DFT results

Crystal  Symmetry  Case  Theory  Remark  Result  measured
CaCl2Cs2H2  #123  -  GW (G0W0@PBE)  -  calculated VBM–CBM gap 6.43 eV  -
I4LiNa3  #166  -  PET-MAD-S 1.6 (machine-learned potential)  -  bulk modulus B 19 GPa  -
CdTe2Zn  #156  +1.6% biaxial strain in the (0001) plane, other dimensions held  GGA-PBEsol  -  calculated lowest direct band-gap energy E_dir 0.727 eV  -
rock-salt lanthanum mononitride  #225  -  WC  -  ΔEf -1.36 eV per atom  formation enthalpy -71 kcal/mol (298 K)
HgSeTeZn  #156  +1.5% biaxial strain in the (11-20) plane  GGA-PBEsol  -  lowest optical-branch frequency at the BZ center (negative for an imaginary mode) 31.88 cm^-1  -
L12 Co3Ta  #221  +3% biaxial strain in the (111) plane, other dimensions held  EAM (force field)  -  E_strain 34.21 meV per atom; ⟨σ∥⟩ (tension positive) 13.87 GPa  -
NaCdFeF6  P321  -  PBE+U  -  ΔEf -2.72 eV per atom  -
Cd2MgTe3  #156  on the lattice of MgZn2Te3  GGA-PBEsol  -  effective mass of electrons 0.11 m0  -
HgZnS2  P3m1  -  GGA-PBEsol  doubtful: it includes the strain energy of another functional's geometry  ΔEf -0.48 eV per atom  -
EuGeSb2  #156  on the lattice of EuSiSb2  GGA-PBEsol  -  calculated VBM–CBM gap 0.00 eV  -
Hf3O8Si  #12  -1% biaxial strain in the (010) plane  HSE06@PBE  -  calculated VBM–CBM gap 4.55 eV  -
CdSSeZn  #25  -  GGA-PBEsol  -  hole conductivity effective mass (directional harmonic mean) 0.235 m0  -
In2CH2  #119  on the lattice of Y2CH2  r²SCAN  without LO-TO splitting  highest phonon wavenumber at q = 0 (without LO–TO splitting) 788 cm^-1  -
Ag3Ba2LaO6  #123  +3% biaxial strain in the (110) plane  SevenNet-0 (machine-learned potential)  -  average volume per atom 19.1 Å³ per atom  -
Ni2PdIn3  Cmmm  at 12 GPa  DFT-LDA  -  calculated VBM–CBM gap 0.00 eV  -
AgLuO2  #166  -  PET-MAD-S 1.6+D3(BJ) (machine-learned potential)  -  average volume per atom 13.4 Å³ per atom  -